- amorphous form of InGaZnO4, In atom (bonded to 6 O; 3.54 Å from the defect) at interstitial H (charge -1; as a hydroxyl; nearest metals Zn at 2.4 Å, Ga at 2.6 Å, In at 2.6 Å, In at 2.9 Å and Zn at 3.2 Å): DFT (r2SCAN) (remark: not checked against measurements; a learned potential made the glass; it may ionize in a larger cell; metals trap two of the electrons, and in HSE06 such forms are almost never as stable as charge +1; includes a lasting rearrangement of the glass; without the cell's charged background, about 0.2 eV higher per unit of positive charge; with the core hole its sign may differ) In 1s XPS binding energy shift (initial-state approximation) referenced to the mean of all In sites in the defect-free film -0.17 eV, defect-induced initial-state shift in the In 1s binding energy of the same atom -0.14 eV